r2SCAN meta-GGA gives La₂Mg₆Ga₃ (P6̄2m) an unscreened Drude plasma energy of 2.98 eV, a minimum unscreened plasma energy over polarizations of 2.67 eV, a ħω of the lowest plasmon of 11.92 eV, a plasmonic figure of merit −ε′/ε″ at 633 nm of 0.24, an opaque-surface solar absorptance α_sol of 40 % and a VLT (10 nm film) of 23 %.
r2SCAN meta-GGA gives Nb₂PdIn (Pmma) an unscreened Drude plasma energy of 4.80 eV, a minimum unscreened plasma energy over polarizations of 3.43 eV, a ħω of the lowest plasmon of 13.34 eV, a plasmonic figure of merit −ε′/ε″ at 633 nm of 0.06, an opaque-surface solar absorptance α_sol of 37 % and a VLT (10 nm film) of 21 %.
r2SCAN meta-GGA predicts that Sc₈PTe₃Se₃ (R3̄m) has an unscreened Drude plasma energy of 2.21 eV, a minimum unscreened plasma energy over polarizations of 1.47 eV, a ħω of the lowest plasmon of 17.02 eV, a plasmonic figure of merit −ε′/ε″ at 633 nm of 0.26, an opaque-surface solar absorptance α_sol of 53 % and a VLT (10 nm film) of 54 %.
r2SCAN meta-GGA gives Mg₇Pd₂Ag (P3m1) an unscreened Drude plasma energy of 6.16 eV, a minimum unscreened plasma energy over polarizations of 5.60 eV, a ħω of the lowest plasmon of 8.79 eV, a plasmonic figure of merit −ε′/ε″ at 633 nm of 2.9, an opaque-surface solar absorptance α_sol of 18 % and a VLT (10 nm film) of 43 %.
r2SCAN meta-GGA gives HfCuGaAl (Pmmm) an unscreened Drude plasma energy of 5.28 eV, a minimum unscreened plasma energy over polarizations of 4.90 eV, a ħω of the lowest plasmon of 16.40 eV, an opaque-surface solar absorptance α_sol of 45 %, a VLT (10 nm film) of 25 % and a hyperbolic window width of 0.00 eV.
r²SCAN+U predicts that GdNi7O12 (Im-3) has an unscreened Drude plasma energy of 2.60 eV, an opaque-surface solar absorptance α_sol of 63 %, a VLT (10 nm film) of 58 % and an average interband contribution to Im(ε) in the 800–2500 nm range of 12.
r2SCAN meta-GGA predicts that Sc₂RhZn₃ (R3̄m) has an unscreened Drude plasma energy of 4.60 eV, a minimum unscreened plasma energy over polarizations of 4.24 eV, a ħω of the lowest plasmon of 13.59 eV, a plasmonic figure of merit −ε′/ε″ at 633 nm of 0.22, an opaque-surface solar absorptance α_sol of 39 % and a VLT (10 nm film) of 30 %.
r2SCAN meta-GGA gives Zr₃S (I4̄) an unscreened Drude plasma energy of 1.55 eV, a ħω of the lowest plasmon of 18.78 eV, a plasmonic figure of merit −ε′/ε″ at 633 nm of 0.03, an opaque-surface solar absorptance α_sol of 40 %, a VLT (10 nm film) of 19 % and a hyperbolic window width of 0.00 eV.